Computed values

Crystal, Space group, Case, Method, Energy of formation [eV]
Ni3Fe2, "R-3m, #166", "neutral vacant Ni site (next to 12 Ni), Ni-rich environment, 35 atoms per supercell", MACE-MPA-0 (machine-learned potential), 1.66